First-principles data

formula; system; functional; remark; energy of the transition state relative to the neutral site alone and NH3 in the gas [eV]
ordinary Ge–Ge bond in the vicinity of the Ge(001)/GeO₂ interface; 1.1 Å into the Ge from interface 1, total charge 0, reaction: among the atoms of Ge-Ge + NH3, a step that breaks Ge-Ge, Ge-Ge, Ge-N and N-H and forms Ge-H, Ge-N and Ge-H; r²SCAN+rVV10; "one path at one site in one model; a more direct path may be much lower; not checked against measurements"; 2.64